Calculations on a C atom (bonded to 3 H and C; one of 3 alike) of intact adsorbed AlEt3 on α-cristobalite SiO2(101) slab terminated by 2.4 Me3SiO and 2.4 OH groups per nm² of surface (coverage 0.61 per nm²) with HSE06 ΔSCF on r²SCAN+rVV10 geometries (remark: its lab check passed, but had no case like this; one of several forms of this termination) yield a C 1s core ionization energy (relative to the vacuum level of the surface with no adsorbate, calibrated using one experimental peak) of 288.92 eV.